formula	space group	system	functional	remark	result
clean Si(001)-2×1	-	band of the umbrella of CH3 bonded to Si (one mode per cell) at the reacting site after the step SiH3CH3(g) → SiH2CH3* + H* (at neighbouring atoms of two dimers in one row (bare Si and bare Ge)), 2.4 nm² cell	rev-vdW-DF2	the product may have lower forms	harmonic normal-mode frequency 1230 cm-1
SiO2(101) (α-cristobalite, 4.9 single silanols/nm²)	-	band of the Si-O stretch of OH bonded to Hf and Si (mixed with the motion of the slab's own bonds; one mode per cell) at the reacting site after the step Hf-O-H* + SiH3(NiPr2) → Hf-O-SiH3* + HNiPr2 (earlier: HfCl4 binds at O-H and loses Cl as HCl, then H2O replaces the grafted group's Cl with OH, releasing HCl (three times)), simulation cell of 1.6 nm²	r2SCAN+rVV10	such values missed their lab check in r2SCAN+rVV10; the product may have lower forms	harmonic normal-mode frequency 852 cm-1; harmonic freq. (deuterated, H → D) 858 cm-1
β-Si3N4	P63/m	C on N's site next to a vacancy of N, charge +2, C1 but nearly Cs symmetry, local vibrational mode: the only one, mainly a stretch of Si-C	RPBE at r2SCAN's lattice	the structure may be metastable in r2SCAN	mode frequency (harmonic) 1191 cm-1
hydroxylated m-HfO2(-111) (2.3 terminal OH and 2.3 μ-OH per nm²)	-	gain peak (mostly the bend of CH bonded to two C; the highest in wavenumber of 3 such) in the infrared difference spectrum (after less before, reacting groups only, field normal to the surface, 20 cm-1 line width) of the step OH* + aniline → NHPh* + H2O, simulation cell of 1.3 nm²	r2SCAN+rVV10	such values missed their lab check in r2SCAN+rVV10; the product may have lower forms	harmonic normal-mode frequency 1511 cm-1